DFT results

At the HSEsol level, orthorhombic Mg₂CdZn₂O₅ [Imm2, #44] shows a computed band gap of 2.4 eV.